Computed values

monoclinic C2H4N2S2 in #14 by DFT-LDA -> effective mass of electrons 1.21 m₀
monoclinic SrHg2InBi in #12, biaxial ε∥ = +2%, (010) plane by HSEsol -> D(E) averaged from about 0.2 eV below to about 0.2 eV above EF 0.174 states/eV per atom